{"formula": "inverse Heusler Mn2CoGa", "sg": "F-43m", "case": "Cd substituting for Mn (next to 4 Co and 4 Mn), 1 in 16", "xc": "r²SCAN", "density of states N(E) averaged over approximately E_F ± 0.4 eV [states/eV per atom]": 0.440, "DOS spin polarization near E_F [%]": -8.43, "total magnetic moment per cell [μB]": 62.14, "maximum spin magnetic moment on a single atom [μB]": 3.704}